Relaxed structures from a DFT study of interstitial Ru at the 90° Shockley partial in Si (Fd-3m)

They can include metastable forms and reference structures, such as a clean host or a free molecule. Learned potentials proposed many of the starting structures, and made any amorphous part.

The defect in the dipole's cell (RuSi576, charge +2, net moment 0.7 μB), relaxed in r2SCAN:
577
Lattice="18.8602 -18.9094 0.0129 21.0645 18.9094 -0.0214 0 0 15.3992" pbc="T T T"
Si 19.64 -16.153 0.023
Si 21.83 -15.356 0.024
Si 15.07 -12.992 0.019
Si 21.731 -13 0.017
Si 17.292 -12.202 0.02
Si 23.916 -12.178 0.014
Si 10.551 -9.864 0.021
Si 17.257 -9.836 0.015
Si 23.881 -9.84 0.009
Si 19.483 -9.055 0.013
Si 19.513 -6.693 0.013
Si 28.294 -6.02 0.015
Si 8.261 -5.886 0.014
Si 15.068 -5.896 0.008
Si 21.741 -5.909 0.008
Si 28.305 -3.701 0.045
Si 8.186 -3.513 0.003
Si 15.167 -3.53 0.007
Si 21.849 -3.549 0.008
Si 3.683 -2.76 0.024
Si 17.44 -2.755 0.006
Si 24.089 -2.773 -0.002
Si 17.744 -0.405 0.015
Si 1.09 0.395 0.035
Si 19.985 0.397 -0.003
Si 20.264 2.748 0.008
Si 34.016 2.721 0.017
Si 7.342 2.786 0.005
Si 13.747 2.894 0.018
Si 29.35 3.432 0.037
Si 22.514 3.541 0.008
Si 15.954 3.611 0.007
Si 36.231 3.553 0.009
Si 29.369 5.832 0.023
Si 16.014 5.949 0.008
Si 22.621 5.901 0.006
Si 31.613 6.644 0.005
Si 18.226 6.711 0.003
Si 24.865 6.675 0.011
Si 24.895 9.044 0.007
Si 18.247 9.059 0.004
Si 13.836 9.848 0.022
Si 20.456 9.848 0
Si 27.129 9.827 0.017
Si 13.808 12.191 0.04
Si 20.422 12.205 -0.002
Si 27.104 12.203 0.005
Si 16.017 12.94 -0.014
Si 22.633 12.992 -0.001
Si 22.537 15.352 -0.003
Si 18.107 16.136 -0.009
Si 3.353 -0.401 0.086
Si 7.633 0.424 0.076
Si 13.352 0.612 0.265
Si 31.376 -0.683 1.237
Si 11.138 0.614 1.258
Si 11.72 -3.426 1.809
Si 33.615 -0.6 1.799
Si 10.58 2.865 1.762
Si 16.327 -16.14 1.949
Si 18.53 -15.345 1.949
Si 18.42 -12.988 1.943
Si 25.024 -12.962 1.925
Si 13.903 -12.249 1.945
Si 20.628 -12.203 1.94
Si 13.893 -9.858 1.934
Si 20.588 -9.847 1.936
Si 27.186 -9.818 1.907
Si 16.132 -9.061 1.943
Si 22.796 -9.056 1.936
Si 29.41 -9.096 1.926
Si 9.432 -9.041 1.946
Si 29.392 -6.773 1.931
Si 16.164 -6.684 1.944
Si 22.816 -6.706 1.936
Si 9.435 -6.637 1.934
Si 18.41 -5.907 1.939
Si 25.029 -5.936 1.929
Si 11.687 -5.824 1.873
Si 25.103 -3.587 1.941
Si 18.516 -3.542 1.941
Si 33.78 -2.922 1.94
Si 20.769 -2.754 1.93
Si 14.056 -2.701 1.91
Si 27.608 -0.502 1.912
Si 21.059 -0.403 1.911
Si 23.339 0.384 1.861
Si 37.724 0.41 1.922
Si 23.628 2.736 1.919
Si 4.078 2.758 1.939
Si 16.968 2.759 1.936
Si 32.757 3.394 1.945
Si 19.195 3.546 1.933
Si 25.92 3.486 1.922
Si 6.232 3.604 1.909
Si 12.714 3.729 1.922
Si 32.727 5.81 1.93
Si 19.298 5.902 1.929
Si 25.993 5.865 1.925
Si 12.735 6.036 1.93
Si 14.946 6.75 1.932
Si 21.522 6.696 1.929
Si 8.345 6.766 1.864
Si 28.268 9.03 1.94
Si 14.946 9.082 1.937
Si 21.557 9.057 1.928
Si 17.151 9.849 1.927
Si 23.781 9.844 1.928
Si 17.116 12.192 1.925
Si 23.757 12.209 1.927
Si 19.31 12.988 1.923
Si 25.98 13.006 1.929
Si 19.212 15.341 1.918
Si 21.401 16.142 1.92
Si 21.091 18.502 1.93
Si 31.547 -5.89 1.953
Si 4.835 -3.537 1.953
Si 31.518 -3.49 1.997
Si 27.318 -2.848 1.971
Si 7.06 -2.709 1.96
Si 14.532 -0.373 2.011
Si 4.484 0.411 2.006
Si 16.749 0.403 1.961
Si 30.406 2.683 2.036
Si 28.253 6.629 1.96
Si 6.795 -0.343 2.111
Si 29.777 0.408 2.461
Si 11.238 -0.344 3.465
Si 9.472 3.68 3.697
Si 26.085 -9.08 3.84
Si 12.791 -6.63 3.828
Si 10.66 -2.65 3.757
Si 24.293 -0.414 3.828
Si 36.647 -0.408 3.83
Si 26.515 0.359 3.796
Si 34.379 0.383 3.795
Si 13.688 2.781 3.828
Si 22.525 3.537 3.843
Si 36.232 3.549 3.848
Si 22.63 5.903 3.847
Si 9.45 6.005 3.765
Si 24.876 6.681 3.845
Si 18.237 9.04 3.849
Si 24.911 9.059 3.848
Si 13.836 9.868 3.845
Si 20.414 12.194 3.849
Si 27.147 12.252 3.849
Si 22.623 12.982 3.85
Si 22.521 15.341 3.846
Si 18.118 16.144 3.848
Si 19.648 -16.147 3.876
Si 21.837 -15.347 3.875
Si 15.072 -12.997 3.866
Si 21.731 -12.995 3.866
Si 17.294 -12.208 3.867
Si 23.925 -12.201 3.86
Si 10.548 -9.866 3.867
Si 23.884 -9.858 3.857
Si 17.26 -9.844 3.863
Si 19.484 -9.061 3.861
Si 12.776 -9.029 3.851
Si 26.081 -6.754 3.853
Si 19.512 -6.7 3.86
Si 28.298 -6.054 3.858
Si 15.052 -5.869 3.866
Si 21.735 -5.911 3.859
Si 8.323 -5.805 3.868
Si 28.317 -3.75 3.875
Si 21.834 -3.554 3.858
Si 34.829 -3.627 3.899
Si 15.126 -3.492 3.872
Si 8.312 -3.39 3.858
Si 3.659 -2.769 3.869
Si 24.057 -2.769 3.857
Si 17.419 -2.741 3.867
Si 3.339 -0.408 3.876
Si 17.726 -0.391 3.92
Si 1.108 0.404 3.856
Si 13.435 0.424 3.904
Si 19.999 0.395 3.868
Si 20.275 2.748 3.854
Si 26.994 2.692 3.88
Si 34.01 2.732 3.851
Si 7.298 2.888 3.86
Si 15.903 3.558 3.855
Si 29.358 5.833 3.918
Si 15.992 5.912 3.854
Si 31.611 6.64 3.862
Si 18.209 6.688 3.852
Si 11.645 6.77 3.851
Si 11.636 9.091 3.856
Si 20.446 9.836 3.852
Si 27.15 9.86 3.855
Si 13.808 12.213 3.855
Si 16.019 12.948 3.862
Si 30.435 -2.834 4.017
Si 29.328 3.434 3.989
Si 7.706 0.599 4.127
Si 29.843 -0.615 4.621
Si 9.91 0.603 5.126
Si 27.644 -0.626 5.577
Si 10.449 2.848 5.63
Si 11.711 -3.434 5.742
Si 33.431 -0.436 5.743
Si 37.741 0.407 5.748
Si 8.357 6.741 5.715
Si 16.31 -16.148 5.801
Si 18.518 -15.353 5.801
Si 18.414 -12.995 5.796
Si 25.021 -12.95 5.799
Si 13.944 -12.2 5.791
Si 20.623 -12.21 5.793
Si 20.582 -9.854 5.789
Si 13.914 -9.825 5.776
Si 27.19 -9.836 5.76
Si 22.79 -9.068 5.782
Si 29.397 -9.073 5.792
Si 9.429 -9.046 5.793
Si 16.148 -9.046 5.786
Si 29.392 -6.752 5.8
Si 16.175 -6.679 5.782
Si 22.805 -6.721 5.784
Si 9.434 -6.645 5.789
Si 25.015 -5.957 5.777
Si 31.591 -5.991 5.823
Si 18.418 -5.905 5.784
Si 11.681 -5.831 5.767
Si 4.819 -3.553 5.786
Si 25.071 -3.624 5.783
Si 18.524 -3.545 5.783
Si 27.278 -2.914 5.778
Si 20.771 -2.753 5.783
Si 33.703 -2.798 5.787
Si 7.03 -2.712 5.775
Si 14.018 -2.695 5.82
Si 21.057 -0.403 5.79
Si 4.32 0.404 5.831
Si 16.596 0.41 5.847
Si 23.291 0.403 5.77
Si 4.08 2.768 5.788
Si 16.956 2.755 5.784
Si 23.599 2.752 5.78
Si 19.192 3.538 5.777
Si 25.872 3.524 5.78
Si 32.868 3.523 5.801
Si 6.239 3.624 5.804
Si 12.662 3.581 5.754
Si 12.705 5.926 5.76
Si 19.296 5.899 5.777
Si 25.973 5.892 5.78
Si 32.787 5.893 5.784
Si 14.909 6.715 5.769
Si 21.525 6.685 5.774
Si 28.224 6.673 5.809
Si 21.556 9.048 5.775
Si 14.925 9.063 5.771
Si 28.257 9.056 5.788
Si 17.144 9.814 5.775
Si 23.781 9.83 5.775
Si 17.119 12.153 5.774
Si 23.751 12.197 5.772
Si 19.306 12.984 5.772
Si 25.973 12.991 5.774
Si 19.221 15.341 5.773
Si 21.411 16.143 5.775
Si 21.13 18.509 5.767
Si 31.57 -3.671 5.87
Si 6.529 -0.377 5.889
Si 14.272 -0.334 5.949
Si 30.645 2.693 5.891
Si 31.253 0.39 6.165
Si 9.817 -0.376 7.312
Si 10.41 -2.683 7.6
Si 24.419 -0.412 7.645
Si 26.717 0.341 7.557
Si 34.517 0.37 7.638
Si 9.468 3.669 7.589
Si 9.441 5.991 7.642
Si 19.644 -16.15 7.728
Si 21.834 -15.351 7.726
Si 15.071 -12.993 7.721
Si 21.736 -12.993 7.718
Si 17.292 -12.202 7.722
Si 23.923 -12.168 7.714
Si 10.548 -9.86 7.721
Si 17.258 -9.836 7.716
Si 23.894 -9.825 7.71
Si 19.483 -9.054 7.714
Si 12.783 -9.05 7.702
Si 26.102 -9.047 7.685
Si 12.812 -6.665 7.679
Si 19.511 -6.692 7.714
Si 26.12 -6.708 7.699
Si 8.26 -5.885 7.713
Si 15.067 -5.895 7.709
Si 21.738 -5.907 7.709
Si 28.333 -5.942 7.718
Si 28.378 -3.598 7.73
Si 34.811 -3.635 7.686
Si 8.186 -3.512 7.702
Si 15.166 -3.528 7.708
Si 21.842 -3.547 7.711
Si 3.683 -2.762 7.727
Si 17.438 -2.753 7.709
Si 24.074 -2.758 7.702
Si 17.745 -0.403 7.718
Si 36.728 -0.411 7.68
Si 19.986 0.397 7.703
Si 20.262 2.748 7.708
Si 27.018 2.697 7.67
Si 34.02 2.708 7.725
Si 7.342 2.785 7.705
Si 13.748 2.894 7.716
Si 29.325 3.449 7.735
Si 22.511 3.541 7.708
Si 15.953 3.617 7.703
Si 36.23 3.552 7.714
Si 29.358 5.842 7.717
Si 22.619 5.901 7.706
Si 16.011 5.957 7.7
Si 31.608 6.649 7.704
Si 11.647 6.733 7.68
Si 18.227 6.71 7.703
Si 24.863 6.673 7.71
Si 24.894 9.042 7.706
Si 11.642 9.053 7.685
Si 18.246 9.056 7.705
Si 13.847 9.824 7.71
Si 20.455 9.846 7.7
Si 27.127 9.829 7.716
Si 13.826 12.153 7.731
Si 20.42 12.203 7.7
Si 27.103 12.204 7.704
Si 16.02 12.939 7.687
Si 22.632 12.99 7.7
Si 22.537 15.35 7.702
Si 18.108 16.133 7.692
Si 30.589 -2.852 7.827
Si 3.357 -0.402 7.794
Si 1.096 0.396 7.752
Si 7.633 0.423 7.777
Si 13.356 0.611 7.964
Si 31.149 -0.613 8.32
Si 11.141 0.612 8.956
Si 33.328 -0.608 9.392
Si 11.72 -3.425 9.51
Si 10.582 2.862 9.461
Si 18.419 -12.989 9.644
Si 25.022 -12.966 9.625
Si 13.895 -12.253 9.643
Si 20.628 -12.202 9.64
Si 13.89 -9.861 9.634
Si 20.591 -9.844 9.635
Si 27.182 -9.83 9.605
Si 16.129 -9.062 9.642
Si 29.402 -9.11 9.619
Si 9.43 -9.04 9.647
Si 22.8 -9.049 9.635
Si 29.396 -6.793 9.621
Si 16.162 -6.685 9.644
Si 22.826 -6.697 9.632
Si 9.435 -6.636 9.634
Si 18.407 -5.907 9.639
Si 25.04 -5.918 9.622
Si 11.686 -5.823 9.573
Si 25.131 -3.566 9.625
Si 18.514 -3.542 9.644
Si 33.748 -2.898 9.627
Si 20.764 -2.753 9.634
Si 14.056 -2.7 9.612
Si 21.054 -0.401 9.627
Si 27.579 -0.434 9.576
Si 23.327 0.389 9.585
Si 37.701 0.4 9.636
Si 23.622 2.739 9.623
Si 4.078 2.756 9.64
Si 16.967 2.765 9.636
Si 32.732 3.389 9.633
Si 19.196 3.545 9.636
Si 25.912 3.488 9.621
Si 6.231 3.601 9.608
Si 12.716 3.726 9.621
Si 32.719 5.804 9.625
Si 19.298 5.901 9.631
Si 25.989 5.866 9.627
Si 12.736 6.033 9.629
Si 14.948 6.746 9.632
Si 21.523 6.694 9.631
Si 8.342 6.758 9.562
Si 28.266 9.033 9.639
Si 14.948 9.075 9.641
Si 21.556 9.055 9.629
Si 17.151 9.848 9.629
Si 23.782 9.84 9.63
Si 17.112 12.192 9.629
Si 23.756 12.206 9.628
Si 19.307 12.987 9.626
Si 25.98 13.004 9.631
Si 19.205 15.339 9.622
Si 21.395 16.14 9.623
Si 21.077 18.499 9.639
Si 16.323 -16.148 9.651
Si 18.526 -15.347 9.651
Si 31.59 -6.032 9.692
Si 31.584 -3.715 9.735
Si 4.836 -3.539 9.654
Si 27.346 -2.794 9.653
Si 7.061 -2.711 9.661
Si 14.535 -0.372 9.713
Si 4.488 0.41 9.71
Si 16.751 0.407 9.664
Si 30.377 2.665 9.711
Si 28.248 6.635 9.658
Si 6.798 -0.345 9.813
Si 29.768 0.367 9.882
Si 11.238 -0.344 11.165
Si 34.227 0.33 11.424
Si 9.472 3.676 11.396
Si 26.083 -9.082 11.535
Si 26.083 -6.755 11.543
Si 12.791 -6.631 11.528
Si 28.299 -6.061 11.538
Si 28.331 -3.757 11.545
Si 24.071 -2.763 11.545
Si 10.66 -2.65 11.457
Si 24.331 -0.411 11.541
Si 36.55 -0.419 11.507
Si 26.562 0.366 11.518
Si 33.981 2.7 11.534
Si 13.688 2.782 11.529
Si 36.207 3.531 11.541
Si 9.45 6 11.464
Si 11.643 6.765 11.549
Si 22.622 12.981 11.55
Si 22.519 15.339 11.545
Si 18.098 16.145 11.547
Si 19.647 -16.149 11.575
Si 21.835 -15.348 11.574
Si 15.06 -13.012 11.562
Si 21.73 -12.996 11.565
Si 17.284 -12.216 11.565
Si 23.924 -12.203 11.558
Si 10.547 -9.869 11.567
Si 23.883 -9.859 11.555
Si 17.257 -9.85 11.562
Si 19.481 -9.063 11.559
Si 12.774 -9.031 11.55
Si 19.514 -6.702 11.558
Si 15.051 -5.87 11.567
Si 21.737 -5.909 11.554
Si 8.323 -5.806 11.568
Si 21.844 -3.552 11.553
Si 34.804 -3.611 11.586
Si 15.126 -3.492 11.573
Si 8.312 -3.391 11.559
Si 30.471 -2.902 11.649
Si 3.658 -2.771 11.569
Si 17.418 -2.74 11.569
Si 3.337 -0.41 11.576
Si 17.727 -0.389 11.627
Si 1.106 0.402 11.555
Si 13.434 0.425 11.604
Si 20.002 0.396 11.582
Si 20.277 2.748 11.559
Si 26.994 2.7 11.582
Si 7.298 2.886 11.559
Si 22.528 3.537 11.551
Si 15.902 3.56 11.558
Si 29.356 5.829 11.61
Si 15.991 5.914 11.559
Si 22.631 5.902 11.552
Si 31.607 6.636 11.557
Si 18.208 6.688 11.553
Si 24.878 6.678 11.551
Si 18.236 9.04 11.55
Si 11.636 9.083 11.552
Si 24.912 9.056 11.551
Si 13.848 9.826 11.574
Si 20.445 9.836 11.553
Si 27.15 9.858 11.558
Si 13.825 12.152 11.602
Si 20.412 12.194 11.55
Si 27.147 12.25 11.551
Si 16.01 12.956 11.562
Si 29.318 3.434 11.665
Si 7.709 0.597 11.828
Si 29.979 -0.631 12.012
Si 9.912 0.603 12.827
Si 27.822 -0.667 13.228
Si 10.449 2.848 13.33
Si 11.71 -3.435 13.442
Si 37.703 0.398 13.411
Si 8.355 6.738 13.413
Si 16.3 -16.153 13.49
Si 18.51 -15.358 13.497
Si 18.409 -12.998 13.493
Si 25.02 -12.953 13.497
Si 13.934 -12.213 13.487
Si 20.619 -12.212 13.491
Si 20.58 -9.855 13.487
Si 13.909 -9.834 13.473
Si 27.186 -9.84 13.457
Si 16.145 -9.051 13.484
Si 22.789 -9.068 13.479
Si 29.395 -9.081 13.485
Si 9.43 -9.049 13.493
Si 29.382 -6.761 13.489
Si 16.175 -6.682 13.48
Si 22.807 -6.719 13.479
Si 9.434 -6.648 13.49
Si 25.018 -5.955 13.467
Si 31.573 -5.977 13.532
Si 18.419 -5.907 13.482
Si 11.68 -5.832 13.466
Si 4.82 -3.554 13.485
Si 25.086 -3.617 13.468
Si 18.529 -3.546 13.481
Si 27.305 -2.932 13.459
Si 20.78 -2.754 13.48
Si 33.68 -2.8 13.492
Si 7.03 -2.712 13.474
Si 14.017 -2.695 13.521
Si 21.079 -0.405 13.498
Si 33.366 -0.447 13.462
Si 4.323 0.403 13.527
Si 16.591 0.41 13.548
Si 23.327 0.396 13.48
Si 23.61 2.748 13.486
Si 4.08 2.767 13.487
Si 16.956 2.754 13.486
Si 19.191 3.539 13.478
Si 25.884 3.52 13.489
Si 32.847 3.495 13.485
Si 6.239 3.622 13.502
Si 12.661 3.583 13.455
Si 12.703 5.928 13.462
Si 19.296 5.899 13.478
Si 25.978 5.889 13.488
Si 32.775 5.873 13.478
Si 14.912 6.706 13.484
Si 21.524 6.687 13.476
Si 28.232 6.663 13.51
Si 14.929 9.05 13.497
Si 21.556 9.048 13.476
Si 28.259 9.049 13.489
Si 17.142 9.817 13.475
Si 23.782 9.831 13.476
Si 17.117 12.158 13.47
Si 23.752 12.197 13.472
Si 19.304 12.986 13.473
Si 25.974 12.99 13.474
Si 19.215 15.345 13.467
Si 21.406 16.143 13.471
Si 21.106 18.507 13.451
Si 31.534 -3.644 13.575
Si 6.531 -0.378 13.587
Si 14.268 -0.334 13.65
Si 30.615 2.655 13.559
Si 31.141 0.308 13.75
Si 9.817 -0.376 15.013
Si 10.41 -2.684 15.3
Si 24.483 -0.438 15.343
Ru 29.575 -0.442 15.337
Si 26.842 0.325 15.251
Si 34.525 0.395 15.298
Si 9.467 3.672 15.289
Si 9.441 5.995 15.342
Si 12.785 -9.051 15.401
Si 26.086 -9.07 15.382
Si 12.813 -6.666 15.378
Si 26.082 -6.74 15.397
Si 34.811 -3.637 15.374
Si 30.382 -2.684 15.39
Si 36.734 -0.406 15.369
Si 27.049 2.695 15.38
Si 11.646 6.739 15.381
Si 11.639 9.062 15.386
